BaMnGa3 in P4/mmm, gallium-site aluminum (AlGa), substituted fraction x = 1/18 / GGA-PBEsol / net spin magnetization integrated over the cell: 0.000 Bohr magnetons / largest local magnetic moment (spin contribution): 0.871 Bohr magnetons
rock-salt PbSe in Fm-3m, neutral Se vacancy, 32-atom cell / HSEsol / net spin magnetization integrated over the cell: 0.000 Bohr magnetons / largest local magnetic moment (spin contribution): 0.000 Bohr magnetons
MnAl in Pm-3m, Ti substituting for Mn, 1 in 16 / r²SCAN (remark: doubtful) / net spin magnetization integrated over the cell: 50.09 Bohr magnetons
La2Mo2O7 in I41/amd, oxygen-site selenium (SeO) (next to 2 Mo), substituted fraction x = 1/28 / HISS / net spin magnetization integrated over the cell: 16 Bohr magnetons / largest local magnetic moment (spin contribution): 1.380 Bohr magnetons
In3Al5N8 in Cm, aluminum-site tin (SnAl) (site 4 of 5), substituted fraction x = 1/10 / GGA-PBEsol (remark: doubtful) / net spin magnetization integrated over the cell: 0.205 Bohr magnetons / largest local magnetic moment (spin contribution): 0.022 Bohr magnetons
2H delafossite AgAlO2, silver-site nickel (NiAg), substituted fraction x = 1/8 / PBEsol+SOC / net spin magnetization integrated over the cell: 1.001 Bohr magnetons / largest local magnetic moment (spin contribution): 0.736 Bohr magnetons / maximum absolute m_orb over all atomic sites: 0.222 Bohr magnetons
BaSrS2O8 in P-3m1, Cl substituting for O (1-fold site), 1 in 24 / rMS-RPBEl / net spin magnetization integrated over the cell: 1 Bohr magnetons / largest local magnetic moment (spin contribution): 0.264 Bohr magnetons
Ga3Al2N2P3 in Cm, neutral missing gallium atom (VGa) (site 1 of 3), 30-atom supercell / r2SCAN+rVV10 / net spin magnetization integrated over the cell: 1 Bohr magnetons / largest local magnetic moment (spin contribution): 0.389 Bohr magnetons
Y4Sb3Bi in Pm-3m, neutral missing yttrium atom (VY) (next to 6 Sb), 32-atom supercell / r2SCAN+rVV10 (remark: doubtful) / net spin magnetization integrated over the cell: 0.239 Bohr magnetons / largest local magnetic moment (spin contribution): 0.019 Bohr magnetons
ZnIn2MnO6 in R3, indium-site lead (PbIn) (site 1 of 2), substituted fraction x = 1/8 / r2SCAN+rVV10 / net spin magnetization integrated over the cell: 11 Bohr magnetons / largest local magnetic moment (spin contribution): 2.651 Bohr magnetons
cubic GaP, gallium-site tantalum (TaGa), substituted fraction x = 1/16 / GGA-PBEsol / net spin magnetization integrated over the cell: 2 Bohr magnetons / largest local magnetic moment (spin contribution): 0.805 Bohr magnetons
CsH2N in P1, C substituting for N, 1 in 8 / r²SCAN / net spin magnetization integrated over the cell: 1 Bohr magnetons / largest local magnetic moment (spin contribution): 0.267 Bohr magnetons
Ba2TiS3Se in Immm, selenium-site chlorine (ClSe), substituted fraction x = 1/5 / optPBE-vdW (remark: doubtful) / net spin magnetization integrated over the cell: 0.103 Bohr magnetons / largest local magnetic moment (spin contribution): 0.023 Bohr magnetons
Mo4S7Te in P3m1, Fe substituting for Mo (site 4 of 4), 1 in 12 / vdW-DF2 (remark: doubtful) / net spin magnetization integrated over the cell: 0.474 Bohr magnetons / largest local magnetic moment (spin contribution): 0.251 Bohr magnetons
HfGeO4 in I41/a, Ru substituting for Hf, 1 in 4 / GGA-PBEsol / net spin magnetization integrated over the cell: 2 Bohr magnetons / largest local magnetic moment (spin contribution): 1.237 Bohr magnetons
BaP2O4H4 in Ccce, Cl substituting for O, 1 in 16 / r2SCAN+D3(BJ) / net spin magnetization integrated over the cell: 1 Bohr magnetons / largest local magnetic moment (spin contribution): 0.151 Bohr magnetons